V<sub>2</sub>Ga<sub>5</sub> in No. 127; r2SCAN; G: 84.4 GPa; Young's modulus: 201 GPa; ν: 0.19; crystallographic density D<sub>x</sub>: 6.92 g/cm³; bulk modulus (K): 107 GPa; universal anisotropic index: 0.07
CsK2AuO2 in Pnma; r2SCAN; G: 9.5 GPa; Young's modulus: 25.7 GPa; ν: 0.35; crystallographic density D<sub>x</sub>: 5.12 g/cm³; bulk modulus (K): 28.6 GPa; universal anisotropic index: 0.87
Ta<sub>3</sub>MnB<sub>7</sub> in No. 63; r2SCAN; G: 223 GPa; Young's modulus: 541 GPa; ν: 0.21; crystallographic density D<sub>x</sub>: 11.3 g/cm³; bulk modulus (K): 313 GPa; universal anisotropic index: 0.01
YTiTaIr<sub>2</sub> in No. 119; r2SCAN; G: 53.4 GPa; Young's modulus: 145 GPa; ν: 0.36; crystallographic density D<sub>x</sub>: 11.8 g/cm³; bulk modulus (K): 171 GPa; universal anisotropic index: 0.12
ScNb<sub>5</sub>C<sub>6</sub> in No. 12; r2SCAN; G: 210 GPa; Young's modulus: 508 GPa; ν: 0.21; crystallographic density D<sub>x</sub>: 7.08 g/cm³; bulk modulus (K): 289 GPa; universal anisotropic index: 0.12
Rb<sub>4</sub>Fe<sub>2</sub>S<sub>5</sub> in No. 2; r2SCAN+rVV10; G: 9.4 GPa; Young's modulus: 24.5 GPa; ν: 0.30; crystallographic density D<sub>x</sub>: 3.29 g/cm³; bulk modulus (K): 18.9 GPa; universal anisotropic index: 2.7
La<sub>2</sub>Ni<sub>3</sub>P<sub>4</sub> in No. 115; r2SCAN; G: 77.5 GPa; Young's modulus: 193 GPa; ν: 0.25; crystallographic density D<sub>x</sub>: 6.40 g/cm³; bulk modulus (K): 126 GPa; universal anisotropic index: 0.11
TaVGaC in No. 164; r2SCAN; G: 115 GPa; Young's modulus: 289 GPa; ν: 0.25; crystallographic density D<sub>x</sub>: 9.97 g/cm³; bulk modulus (K): 194 GPa; universal anisotropic index: 0.47
Ca<sub>5</sub>Pd<sub>4</sub>Pt in No. 123; r2SCAN; G: 25.2 GPa; Young's modulus: 66.9 GPa; ν: 0.33; crystallographic density D<sub>x</sub>: 6.38 g/cm³; bulk modulus (K): 64.6 GPa; universal anisotropic index: 0.18
CsTaB2O6 in Pmn21; r2SCAN; G: 30.0 GPa; Young's modulus: 81.0 GPa; ν: 0.35; crystallographic density D<sub>x</sub>: 4.90 g/cm³; bulk modulus (K): 89.1 GPa; universal anisotropic index: 8.4
LaMgPd<sub>4</sub> in No. 216; r2SCAN; G: 34.8 GPa; Young's modulus: 95.0 GPa; ν: 0.37; crystallographic density D<sub>x</sub>: 8.75 g/cm³; bulk modulus (K): 118 GPa; universal anisotropic index: 0.10
CoSF in No. 10; r2SCAN; G: 51.5 GPa; Young's modulus: 131 GPa; ν: 0.27; crystallographic density D<sub>x</sub>: 4.54 g/cm³; bulk modulus (K): 94.2 GPa; universal anisotropic index: 0.57